At the GGA-PBEsol level, Be incorporated on the C sublattice in 4H-SiC (4H phase, carbon k position, net charge -2 on the defect) shows an on-site force constant of Be (softest direction) of 22.3 eV/Å², an on-site force constant of Be (intermediate direction) of 23.2 eV/Å² and an on-site force constant of Be (stiffest direction) of 23.2 eV/Å².
According to r²SCAN, Be on In's site in ZnInGaO4 in R3m (ordered model, charge -1, Be relaxed off the site) has an on-site force constant of Be (softest direction) of 6.3 eV/Å², an on-site force constant of Be (intermediate direction) of 14.2 eV/Å² and an on-site force constant of Be (stiffest direction) of 14.2 eV/Å².